Formula, Symmetry, System, Theory, Calculated largest E_g near the Fermi energy [eV], Calculated energy separation between the highest filled and lowest empty states [eV]
cesium lead bismuth chloride CsPbBiCl6, "P312, #149", "neutral point defect Cs_i, supercell of 27 atoms", GGA-PBEsol, 3.224, 0.000